crystal, symmetry, system, theory, remark, result
alpha-quartz silicon(IV) oxide, "P3221, no. 154", "Tc atom occupying a Si lattice site, spin state with total moment 3 μB for defect charge 0 and 4 μB for defect charge -1", DD-r2SCAN, such values missed their lab check, "relaxation energy in charge state 0, from the equilibrium geometry of charge state -1 1.79 eV; S (q = 0, from the q = -1 geometry) 77; effective vibrational energy ħΩ of the charge 0 state along the 0/-1 configuration coordinate 20 meV; relaxation energy in charge state -1, from the equilibrium geometry of charge state 0 1.72 eV; S (q = -1, from the q = 0 geometry) 60; effective vibrational energy ħΩ of the charge -1 state along the 0/-1 configuration coordinate 24 meV"
Si(100)-(2×1) with one OH and one H coadsorbed on each dimer in a non-alternating arrangement along the row, -, "intact adsorbed TaF5, coverage = 0.85/nm2", r2SCAN on r2SCAN+rVV10 geometries, "the surface is metastable, as it has a lower form", adsorption-induced vacuum level shift ΔE_vac (relative to the surface without adsorbate) 0.74 eV
amorphous Si3N4 with 4.3 NH2 and 4.3 NH per nm², -, "etch step (*N)2(*NH)Si(NH2) + HCl(g) → (*N)2SiCl(NH2)···*NH2 (HCl adding across the Si-N back bond (to *NH)), at the Si that starts bonded to N at 1.71, N at 1.71, N at 1.81 and N at 1.85 Å, 1.16 nm² cell", r2SCAN+rVV10, "its edge-sharing tetrahedra may be unusually reactive; one patch of a glass that a learned potential made; one site of one small amorphous model; other bonds change too; the surface is metastable, as it has a lower form", zero-point vibrational energy (ZPVE) contribution to the reaction energy from isolated reactants to product 0.17 eV
β-gallium sesquioxide, -, "Be atom occupying a Ga lattice site adjacent to a Zr atom occupying a Ga lattice site, q = 0, at one 4-coordinate Ga site and one 6-coordinate Ga site, point group C1", RPBE at r2SCAN's lattice, -, average Be–O bond length over 2 bonds to the defect Be 1.649 Å